Simulation summary

Task: estimate the r2SCAN result for Y2Au3Al4Ge (P-4m2).
Answer: ratio of absorption cross-section to particle volume for a small sphere suspended in water at wavelengths of 400 to 700 nm 16 μm²/μm³ and ratio of absorption cross-section to particle volume for a small sphere suspended in water at wavelengths of 700 to 1350 nm 6.2 μm²/μm³

Task: estimate the GW (G₀W₀@HSE06) result for ScV2O6 (Cm).
Answer: calculated Eg (direct) 2.39 eV, calculated E_gap with SO coupling 2.27 eV, VBM splitting between the two spin channels 2.41 eV, energy separation between the spin-up and spin-down conduction band minima 0.00 eV, Z(VBM) 0.74 and quasiparticle weight at the conduction band minimum 0.74

Q: What does r2SCAN give for ordered Hf0.25Zr0.75Co (Pmmm)?
A: The ΔHf is -0.34 eV atom⁻¹.

Q: What does HSE06 give for TlYV2O8 (I-4m2)?
A: The calculated Eg is 3.13 eV.

Task: estimate the r2SCAN result for BaPt2Al3 (Cmcm).
Answer: spectral width of the indefinite-permittivity range 0.00 eV and average interband ε₂ between 800 and 2500 nm 36

Task: estimate the r2SCAN+rVV10 result for Y6Ir2Te3Se (C2/m).
Answer: ratio of absorption cross-section to particle volume for a small sphere suspended in water at wavelengths of 400 to 700 nm 10 μm²/μm³ and ratio of absorption cross-section to particle volume for a small sphere suspended in water at wavelengths of 700 to 1350 nm 9.1 μm²/μm³

Task: estimate the r2SCAN+rVV10 result for Sc3Bi2Se (C2/m).
Answer: Sc 3d PDOS per atom integrated over occupied states 1.8, scandium 3d band centre (filled states only, Fermi level at zero) -2.69 eV, Bi 6s PDOS per atom integrated over occupied states 1.7, bismuth 6s band centre (filled states only, Fermi level at zero) -11.49 eV, Bi 6p PDOS per atom integrated over occupied states 4.0 and bismuth 6p band centre (filled states only, Fermi level at zero) -2.92 eV

Q: What does r2SCAN+rVV10 give for C10H14F6N2O4V2 (P-1)?
A: The electron density-of-states effective mass is 5.0 m_0, the NC (300 K) is 2.8e+20 cm^-3, the energy distance to the next-lowest conduction band with the same spin orientation is 1.40 eV, the exchange splitting between the conduction band minima of the two spin channels is 0.00 eV, the mdh* is 14 m_0 and the effective density of states in the valence band at 300 K is 1.3e+21 cm^-3.

Task: estimate the r2SCAN shifted to the HSE06 gap result for K3NpO4(O2) (P2_1/c).
Answer: long-wavelength refractive index 1.85, ε∞ 3.41, n(589 nm) 1.94, long-wavelength refractive-index anisotropy 0.016, 589 nm birefringence 0.146 and direct absorption edge (α = 1 μm⁻¹) 2.58 eV

Task: estimate the r2SCAN result for Ca12PtZn6 (Im-3).
Answer: unscreened Drude ħω_p 2.34 eV, lowest volume plasmon energy Ep 10.05 eV, Q_LSP (−ε′/ε″) at 633 nm 1.2, percentage of solar radiation absorbed by an opaque slab 31 %, luminous transmittance of a 10 nm thick film 47 % and average interband ε₂ between 800 and 2500 nm 36

Q: What does r2SCAN give for Sr2RhAuC (P4/mmm)?
A: The shortest Rh–C distance is 1.92 Å, the shortest Sr–C distance is 2.74 Å and the shortest Sr–Au distance is 3.34 Å.

Q: What does r2SCAN give for Mg2CoRuGe2 (Ibam)?
A: The D(EF) is 0.30 per eV per atom.

Q: What does r2SCAN+rVV10 give for FrRaNbSe4 (P2_1/m)?
A: The shortest Nb–Se distance is 2.38 Å, the shortest Ra–Se distance is 3.39 Å and the shortest Fr–Se distance is 3.73 Å.

Task: estimate the r2SCAN result for Mg3NiIn (C2/m).
Answer: maximum ρλ over the transport axes 20.4 ×10⁻¹⁶ Ω m²

Task: estimate the r2SCAN+rVV10 shifted to the HSE06 gap result for C24H20Br2N2O4 (P-1).
Answer: n (λ = 589 nm, E at 32° to c) 1.69, index of refraction at 589 nm along a principal axis tilted 37° from b 1.78 and refractive index at 589 nm in a direction 46° from the a axis 1.95

Task: estimate the r2SCAN result for EuMg2OsH8 (P-3m1).
Answer: ΔHf -0.48 eV atom⁻¹

Task: estimate the r2SCAN result for Pt2RhIn (I-4m2).
Answer: shortest Pt–In distance 2.80 Å, NN Pt–Pt separation 2.80 Å and shortest Pt–Rh distance 2.80 Å

Q: What does r2SCAN+rVV10 give for TiSn2Se6 (C2/m)?
A: The second-order elastic constant C11 is 40.0 GPa, the second-order elastic constant C12 is 20.3 GPa, the second-order elastic constant C13 is 32.0 GPa, the second-order elastic constant C22 is 116 GPa, the second-order elastic constant C23 is 18.2 GPa and the second-order elastic constant C33 is 54.3 GPa.

Task: estimate the r2SCAN result for Mg2Pt3Al5 (Cmc21).
Answer: reflectance at a wavelength of 450 nm 58 %, reflectance at a wavelength of 550 nm 66 %, reflectance at a wavelength of 633 nm 66 % and reflectance at a wavelength of 650 nm 67 %

Task: estimate the r2SCAN result for Y2Pt4AgGe3 (P-4m2).
Answer: DOS(EF) (with SOC) 0.65 per eV per atom

Q: What does r2SCAN shifted to the HSE06 gap give for NH4Ho(SO4)2·H2O (P2_1/c)?
A: The long-wavelength refractive index is 1.60, the ε∞ is 2.57, the n(589 nm) is 1.61, the long-wavelength refractive-index anisotropy is 0.024, the 589 nm birefringence is 0.025 and the V-number is 79.

Q: What does r2SCAN+U give for NaMn(SO4)2 (C2/m)?
A: The hole effective mass mh* at 8° to the [10−1] axis is 5.4 m_0, the effective hole mass parallel to b is 13 m_0 and the hole effective mass mh* at 3° to the [101] axis is 22 m_0.

Task: estimate the r2SCAN shifted to the HSE06 gap result for La2GdAuO6 (P-1).
Answer: direct absorption edge (α = 1 μm⁻¹) 3.75 eV, calculated optical absorption onset relative to Eg 0.34 eV, direct absorption edge (α = 10 μm⁻¹) 4.09 eV, optical absorption coefficient for vertical transitions at a wavelength of 589 nm 0.00 per μm and limiting efficiency of a 0.5-micrometre-thick solar cell based on the direct absorption spectrum 0.5 %

Q: What does r2SCAN give for AgCuGeF6 (P-31c)?
A: The magnetic moment is 0.00 μ_B/atom.

Task: estimate the r2SCAN result for Nb3V2Ru (Cmmm).
Answer: maximum ρλ over the transport axes 13.5 ×10⁻¹⁶ Ω m²

Q: What does r2SCAN+U give for Sr4NiTaO8 (Cmmm)?
A: The CBM effective mass is 1.20 m_0.

Task: estimate the r2SCAN result for Ca3MoO6 (R-3).
Answer: zz component of the Ca electric-field-gradient tensor in its principal axis system -1.89 ×10²¹ V/m², asymmetry parameter of the electric field gradient at Ca 0.22, abs(CQ) for Ca 1.87 MHz and highest nuclear quadrupole resonance frequency of calcium 0.398 MHz

Task: estimate the r2SCAN+rVV10 result for Zr3Te4 (P63/m).
Answer: ΔHf -1.08 eV atom⁻¹

Q: What does r2SCAN give for Rb3GdF6 (C2)?
A: The volume per atom is 21.4 Å³/atom.

Q: What does r2SCAN+U give for K2Pu3O6 (C2/m)?
A: The total spin moment (SOC included) is 13.57 μB per formula unit.

Task: estimate the r2SCAN+U result for Mg14CoFeO16 (P4/mmm).
Answer: volume per atom 9.4 Å³/atom

Q: What does r2SCAN give for Nb3Mn8Zn (Cm)?
A: The second-order elastic constant C46 is 1.7 GPa.